Calculated properties

Crystal & Space group & Case & Functional & Remark & Result \\
\hline
rutile hafnia(110) & - & 6.9 Å thick & r²SCAN & - & surface energy 0.99 J/m2 \\
GaVTe$_{4}$ & P2/m & $\mathrm{v_{Ga}}^{×}$ defect, 24-atom supercell & PBE+D3(BJ) & - & average nearest-neighbor outward relaxation at the defect site -0.133 Å; displacement d$_{max}$ of the most displaced host atom 0.256 Å \\
Ru$_{2}$CoCuAl$_{8}$ & P4/mmm & $\mathrm{N_{i}}^{×}$ defect, 24-atom supercell & GGA-PBE & - & near-Fermi-level density of states (DOS, window half-width ≈ 0.4 eV) 0.341 states/eV per atom \\
BST50 & Amm2 & $\mathrm{In_{Ti}}$ defect, 1 out of 6 & GGA-PBEsol & - & energy of substitution 6.93 eV \\
24R-silicon carbide & - & $\mathrm{As_{C}}$ defect (site 3 of 8), dopant: As, 12.5% & DFT-LDA & doubtful & total magnetization of the cell 0.105 μB; maximum local spin moment 0.015 μB \\
titanium dioxide & - & thin film exposing the (110) face, slab thickness of about 10 Å & r²SCAN & - & VBM depth below vacuum 7.76 eV \\
TiTaO4 & I-4m2 & - & GGA-PBE & - & mean atomic volume 12.7 A^3/atom \\
NbSnS$_{4}$ & P3m1 & $\mathrm{Sn_{i}}^{×}$ defect, 24-atom supercell & r²SCAN+rVV10 & - & near-Fermi-level density of states (DOS, window half-width ≈ 0.4 eV) 0.292 states/eV per atom \\
Ti$_{4}$CN$_{3}$(110) & P4/mmm & 6.3 Å thick & WC & doubtful: it includes the strain energy of another functional's geometry & surface energy 1.62 J/m2 \\
Ni3Cl5Br & Cm & - & vdW-DF2 & - & E$_{f}$ -0.93 eV/atom \\
TaCoW2 & F-43m & neutral W vacancy (next to 4 Co and 4 W), 32-atom cell & GGA-PBEsol & not the ground state & near-Fermi-level density of states (DOS, window half-width ≈ 0.4 eV) 0.802 states/eV per atom; spin polarisation of the electronic states near the Fermi level 2.45 %; total magnetization of the cell 8.952 μB; maximum local spin moment 1.276 μB \\
Zn$_{5}$S$_{4}$Te(100) & I$\bar{4}$m2 & 3.9 Å thick & HSE & doubtful: the cells may differ in a second way, such as a distortion that only some of them made, so their differences needn't come from the stated change & EA 2.72 eV \\